Formula; Symmetry; Case; Method; Remark; ω_max(Γ) [1/cm]
As₄Hg₂SiSn; No. 82; ε_biax = +2% in the (001) plane, all other strains zero; GGA-PBEsol; without LO-TO splitting; 338
F₆SrV; No. 166; ε_biax = +2% in the (112̄0) plane, all other strains zero; GGA-PBEsol; without LO-TO splitting; 606
Ca₂CdSe₃; No. 71; -; r²SCAN; without LO-TO splitting; 280
Be₃HgSe₄; No. 215; -; PET-OMat-S (machine-learned potential); without LO-TO splitting; 495
InNb₆Ti; No. 200; -; SOGGA11; without LO-TO splitting; 209
Ge₈PbSn₃; No. 156; ε_biax = -2.25% in the (112̄0) plane, all other strains zero; MACE-MPA-0 (machine-learned potential); without LO-TO splitting; 249
LaAg2Al2; I4/mmm; at 3 GPa; GGA-PBEsol; without LO-TO splitting; 366
AuNi₂Pb; No. 225; -; DFT-LDA; without LO-TO splitting; 184
Ag2Rh5; I4/mmm; -; r²SCAN; without LO-TO splitting; 233
Au₂Ga₂S₃Se; No. 5; fixed Ag₂Ga₂S₃Se cell; r²SCAN; without LO-TO splitting; 350
AsRuTe; No. 14; under +5.4% shear between [100] and [010]; r²SCAN; without LO-TO splitting; 307
KScPo2; P63/mmc; -; vdW-DF-C09; without LO-TO splitting; 228
PdO2F; C2221; -; PET-OMat-S (machine-learned potential); without LO-TO splitting; 1035
P₃S₂TeY₆; No. 12; under +1.12% shear between [100] and [010]; PET-OMAD-S (machine-learned potential); without LO-TO splitting; 357
chalcopyrite ZnSnN2; I-42d; -; HSE; without LO-TO splitting; 687
Au₃H₃La₃P₂Sb; No. 146; -; r²SCAN; without LO-TO splitting; 1217